Simulation summary

| Compound | Symmetry | Theory | Result | experiment |
|---|---|---|---|---|
| AgTe₃ | Im3̄m, No. 229 | r²SCAN | theoretical band gap 0.00 eV | AgTe3 (phase not stated): band gap 0 eV (a metal, no gap) |
| Ba5P3Cl | P63/mcm | r2SCAN+rVV10 | volume 32.1 Å³/atom | - |